Computed values

## K3Li2RuF9 in P-3m1
HSE results
computed smallest direct band-gap energy E_g,dir: 2.47 eV

## trigonal Cr5Se6 in P-31c
r²SCAN results
cell volume per atom: 19.8 Å³/atom

## tetragonal ScZr6In in P4/mmm
r²SCAN results
elastic shear modulus: 43.1 GPa
Young modulus: 111 GPa
Poisson's coefficient ν: 0.29
volumetric mass density: 6.39 g/cc
hydrostatic bulk modulus: 90.0 GPa
universal anisotropy index A^U: 0.70

## orthorhombic Cu2AsS3 in Cmc21
r²SCAN results
reflectivity at 450 nm: 29 %
reflectivity at 550 nm: 24 %
reflectivity at 633 nm: 17 %
reflectivity at 650 nm: 18 %

## orthorhombic FeSb(P2O7)2 in Pna21, 121Sb Mössbauer spectroscopy
r²SCAN results
antimony isomer shift referenced to InSb: 9.78 mm/s
e²qQ for Sb: -1.47 mm/s
principal component of the electric field gradient at the antimony site: 3.35 ×10²¹ V/m²
asymmetry parameter of the electric field gradient at Sb: 0.30

## cubic TiIrPtZn in F-43m
r²SCAN results
per-atom electron population of the occupied Ti(3d) states: 2.8
titanium 3d band centre (filled states only, Fermi level at zero): -3.27 eV
per-atom electron population of the occupied Ir(5d) states: 8.2
iridium 5d band centre (filled states only, Fermi level at zero): -3.33 eV
per-atom electron population of the occupied Pt(5d) states: 9.0
platinum 5d band centre (filled states only, Fermi level at zero): -4.31 eV

## rhombohedral Ti2CN in R-3m
r²SCAN results
remark: metallic, and in good metals electrons carry most of the heat
electronic thermal conductivity from the Wiedemann–Franz law at room temperature: 56 W m-1 K-1
B/G: 1.35
longitudinal sound velocity: 10.4 km s⁻¹
S-wave velocity V_S: 6.35 km s⁻¹
mean sound velocity v_m: 7.01 km s⁻¹
Debye temperature (Θ_D): 976 K
κ_ph,min: 2.8 W m-1 K-1

## monoclinic Y2ZrAu6 in C2/m
r²SCAN results
unscreened intraband plasma energy: 3.18 eV
smallest eigenvalue of the unscreened plasma frequency tensor: 2.78 eV
lowest-energy plasmon: 11.45 eV
solar absorptance of an opaque sample: 46 %
T_vis of a 10 nm film: 31 %
spectral width of the hyperbolic regime: 0.00 eV